Computed values

Compound	Case	Method	Remark	Integrated spin magnetization in the atom's Voronoi volume [electrons]
m-HfO₂	Mg–F defect pair (Mg_Hf–F_O), charge 0, spin 1/2, on the O site with 3 Hf at a mean 2.08 Å, about C1 symmetry, nucleus: Hf with 7 O at 2.03 to 2.22 Å, 2.17 Å from the atom with the most spin	PBEsol on HSE06 geometries	this charge is never the stable one	-0.011